DFT results

| Crystal | Case | Functional | Remark | E_seg relative to a substitutional site in bulk Si (negative if bound) [eV] |
|---|---|---|---|---|
| As substituting for Si at the Σ5 (310)[001] symmetric tilt grain boundary in diamond-cubic Si | substituting for Si 1.9 Å from the boundary plane, charge 0, one solute atom per 0.94 nm² | DFT (r2SCAN) | not checked against measurements; a carrier is delocalized, so it depends on the cell's size | -0.14 |